HfZrO4 [Pc] | DFT-PBE (remark: doubtful: it includes the strain energy of another functional's geometry) | formation energy -3.48 eV/atom
Hf₂NbTaTe₈ [C2/m] | DFT (LDA) (remark: doubtful: it includes the strain energy of another functional's geometry) | energy relative to the composition-weighted average of HfTaTe₄ and HfNbTe₄ in their P2/m forms -0.118 meV per atom
(001) α-HgNa surface, thickness t = 8.0 Å | PBEsol+D3(BJ) | mean density of states in a window of roughly ±0.2 eV centred on EF 0.389 states/eV per atom
Cd₃Se₂Te [P3m1], point defect Sb_Te, on 1 of 4 sublattice sites | revPBE+D3(BJ) (remark: doubtful: the moment doesn't fit the electron count, so bands are partly filled on this k-mesh) | total spin magnetic moment of the cell 0.556 Bohr magnetons | maximum local spin moment 0.278 Bohr magnetons
manganese diboride (MnB₂) [P6/mmm], neutral point defect V_Mn, 24-atom simulation cell | DFT-PBE | mean density of states in a window of roughly ±0.4 eV centred on EF 0.309 states/eV per atom | spin polarization near the Fermi level 18.41 % | total spin magnetic moment of the cell 3.656 Bohr magnetons | maximum local spin moment 2.329 Bohr magnetons
(100) GaIn₃Se₂Te₂ surface [C2], thickness t = 8.1 Å | DFT-r2SCAN (remark: doubtful: the cells may differ in a second way, such as a distortion that only some of them made, so their differences needn't come from the stated change) | valence band maximum below the vacuum level 5.18 eV
CuPt-ordered Ga2AsSb [R3m], (11-20) surface, 6.3 Å film | revPBE | valence band maximum below the vacuum level 4.60 eV
AuInSn [C2/m] | LDA (VWN) | mean density of states in a window of roughly ±0.2 eV centred on EF 0.388 states/eV per atom
Ga₈S₄SeTe₃, atomically thin sheet | DFT (LDA) (remark: doubtful) | valence band maximum below the vacuum level 5.84 eV
BiSb₃Se₄Te₂ [Pm], atomically thin sheet, 2-layer slab | PBE+D3(BJ) | conduction-band effective mass 0.10 m_0
(100) FeNiPt surface [Imm2], thickness t = 6.7 Å | DFT-PBE | E_surf 2.04 J/m^2
niobium disilicide (NbSi₂), (0001) surface slab, film thickness ~9 Å | DFT-r2SCAN | electron work function 3.98 eV